DFT results

| compound | symmetry | case | theory | remark | result |
|---|---|---|---|---|---|
| adsorbed RuO(hfac) on ruthenium (0001) | - | hfac: hexafluoroacetylacetonate | rev-vdW-DF2 | this method missed its lab check | formation energy with Ru(s), H₂O(g), CH₄(g), HF(g) and H₂(g) as reference species 8.73 eV |
| dried amorphous SiO2, with strained, exposed Si and 1.4 free OH per nm² | - | C atom (bonded to 3 H and C; 1.8 Å below the adsorbate-free surface's top heavy atom) of intact adsorbed Hf(MeCp)2Me(OMe), coverage 0.69 per nm² | r²SCAN ΔSCF on r²SCAN+rVV10 geometries | not checked against measurements; one small patch, and a learned potential made the glass; the surface is metastable, as it has a lower form | core-level C 1s binding-energy shift (relative to C bonded to 3 H and C in gaseous Hf(MeCp)2Me(OMe)) -0.63 eV; initial-state part of the C 1s shift (relative to C bonded to 3 H and C in gaseous Hf(MeCp)2Me(OMe)) 0.30 eV; final-state (screening) part of the C 1s shift (relative to C bonded to 3 H and C in gaseous Hf(MeCp)2Me(OMe)) -0.93 eV |
| amorphous InGaZnO₄ | - | Zn atom (bonded to 4 O; 3.81 Å from the defect) at an O vacancy (charge 0; the missing O was bonded to 2 In and 2 Zn; nearest metals In at 1.4 Å, Zn at 1.8 Å, In at 2.4 Å, Zn at 2.8 Å and In at 3.8 Å) | LAK on r²SCAN geometries | such values missed their lab check; a learned potential made the glass | ⁶⁷Zn C_Q 36.7 MHz |
| wurtzite GaN doped with 8.33% Yb on the cation sites | - | stress-free, one quasi-random Ga44Yb4N48 cell | DFT-PBEsol | not checked against measurements | thickness coupling coefficient kt² 3.1 % |
| c-elemental silicon | - | In_Si–Feᵢ pair, charge +1, spin 2, about Cs symmetry, nucleus: Si with 4 Si at 2.36 Å, 5.93 Å from the atom with the most spin, mean of 2 alike | hybrid DFT (HSE06) | - | N↑ − N↓ in the atom's Voronoi cell 0.020 electrons; site-projected net spin of s character (PAW sphere) 0.002 electrons; p-orbital spin population in the atom's PAW sphere 0.007 electrons; Nd↑ − Nd↓ in the atom's PAW sphere 0.001 electrons |
| (110)-oriented germanium with hydrogen surface termination outside the reaction site | - | band of the bend of SiH bonded to two Cl and Ge (the higher in wavenumber of 2 such; one mode per cell) at the reacting site after the step SiH2Cl2(g) → SiHCl2* + H* (at two bonded surface atoms (bare Ge and bare Ge)), 1.4 nm² cell | DFT-PBEsol | the product may have lower forms | ω_harm 727 cm⁻¹ |
| a-Al₂O₃ with an OH site density of 7.2 sites/nm² | - | reaction OH* + iPrOH → OiPr* + H2O (iPrOH = isopropanol), 1.11 nm² cell | ωB97M-V//r²SCAN+rVV10 | r2SCAN+rVV10 missed its lab check on barriers; one patch of a glass that a learned potential made; the slab has a lower form | activation barrier from the adsorbed state 1.10 eV; transition-state energy relative to the separated reactants -0.16 eV |
| SiHN(C(CH₃)(NCH₃))(CH₃)* → SiN(C(CH₃)(NCH₃))(CH₃)* + H* on the Co(0001) surface | - | - | rev-vdW-DF2 | not checked against measurements | ΔE_rxn (species adsorbed separately) -0.17 eV |
| monoclinic HfO2 | P21/c | Cr on Hf's site, charge -1, spin 3/2, about C1 symmetry, nucleus: Hf with 7 O at 2.04 to 2.24 Å, 3.09 Å from the atom with the most spin | PBEsol on HSE06 geometries | - | N↑ − N↓ in the atom's Voronoi cell 0.004 electrons |
| Mn-doped polar orthorhombic HfO₂ (Pca2₁) with Mn on 6.25% of cation sites and charge-compensating vacancies on 3.12% of O sites | - | stress-free, one quasi-random Hf30Mn2O62 cell, uniform polarization reversal through the tetragonal structure | r²SCAN+rVV10 | - | volume per cation at the transition state 33.10 Å^3; computed Eg (at the transition state) 2.45 eV |
| decomposition of adsorbed Mo(CO)(NO) to adsorbed Mo(CO) and adsorbed NO on the Mo(110) surface | - | - | optB88-vdW//rev-vdW-DF2 | this method puts whole depositions too far uphill | ΔE_rxn (species adsorbed separately) 0.42 eV |
| slab model of the monoclinic ZrO₂ (100) surface (P21/c, free-standing, 6 cation layers) | - | 1×2 cell, bare | LDA on r²SCAN+rVV10 geometries | not checked against measurements | surface energy σ (mean of both faces) 1.82 J/m^2; energy with respect to the bulk monoclinic (P21/c) phase 523.3 meV per cation; unsigned vacuum potential jump ΔV_vac between opposite faces 0.00 eV |
| unpassivated clean Al₀.₂₅Ga₀.₇₅N(101̄0) surface | - | reaction NH3(g) → NH2* + H* (dissociative adsorption; NH2 goes to the Ga atom and H to the N atom) at two bonded surface atoms (bare Ga and bare N), 1.29 nm² cell | transition-state theory on ωB97M-V//r²SCAN+rVV10 | r2SCAN+rVV10 missed its lab check on barriers; one random arrangement of the alloy; the adsorbed state is at another site | log10 k_ads→TS (k in s⁻¹) at 700 °C 7.5; log10 k_ads→TS (k in s⁻¹) at 900 °C 8.5; log10 k_ads→TS (k in s⁻¹) at 1100 °C 9.2 |
| gaseous Zr(O)H⁺ | - | cation of: hydridooxozirconium | ωB97M-V//ωB97X-D3(BJ) | - | GS spin multiplicity 1 |
| H loss from adsorbed Mo(NH)(CO)₃ to give MoN(CO)₃* and H* on β-Mo₂N(001) with Mo/N termination | - | - | r²SCAN+rVV10//rev-vdW-DF2 | the same calculation in rev-vdW-DF2 missed its lab check | forward barrier Ea,fwd, referenced to the adsorbed reactant 1.53 eV |
| β-Si3N4(0001) with 6.0 NH2 and 6.0 NH per nm² | - | band of the symmetric N-H stretch of weakly hydrogen-bonded NH2 bonded to Si (5 modes per cell) at the reacting site before the step N-H* + Hf(NMe2)4 → N-Hf(NMe2)3* + HNMe2, 1.5 nm² cell | DFT-PBEsol | not checked against measurements | out-of-plane IR intensity per cell 10 km/mol |
| TiO₂ (α-PbO₂ prototype, 8 f.u.) with 1 Ba-for-Ti and 2 Ta-for-Ti substitutions | - | lowest arrangement found, stress-free | r²SCAN+rVV10 | this method missed its lab check; the rutile cell is probably only metastable; the rutile cell is partly reconstructed; the α-PbO2-type cell is partly reconstructed; these methods wrongly put other TiO2 phases below rutile; the α-PbO2-type cell's phonons weren't tested | relative phase energy E − E(rutile) -128.0 meV per formula unit |